First-principles data

* amorphous SiBCN with 8% H (modelled as Si28B24N54C8H10), one Kr atom: rev-vdW-DF2 on r²SCAN+rVV10 geometries (remark: not checked against measurements; the glass is a bond-switching model; in some cells counted from a lower form of the glass) solution energy at the most stable site (relative to the free gas, negative if bound, median of 5 cells) -0.28 eV
* regular As-As bond with added F near the interface of Al2O3 on As-terminated In0.5Ga0.5As(001), 1.2 Å deep in In0.5Ga0.5As, interface 1, top As-terminated In0.5Ga0.5As(001)/Al2O3 interface: HSE06 (remark: one site in one model; the passivant doesn't stay bonded at the defect) total spin magnetisation in charge state +1 0.00 Bohr magnetons, d(F–Al), shortest bond of the F atom, q = +1 1.882 Å, IAO partial charge on F (charge state +1) -0.54 e